Simulation summary

Task: estimate the r2SCAN and r2SCAN+rVV10 result for cubic Na3SbSe4 (space group I-43m) (remark: signs depend on the cell's orientation).
Answer: ionic part of the EO coefficient r41 -0.82 pm/V